Computed values

formula & symmetry & case & theory & remark & maximum zone-center phonon frequency (no LO-TO splitting) [cm^-1] \\
\hline
ordered MoSSe$_{0.5}$Te$_{0.5}$ & P3m1, #156 & -2% (0001) biaxial strain & r2SCAN+D3(BJ) & without LO-TO splitting & 444 \\
SrPtNi$_{4}$ & P$\bar{6}$m2, #187 & - & SevenNet-l3i5 (machine-learned potential) & without LO-TO splitting & 262 \\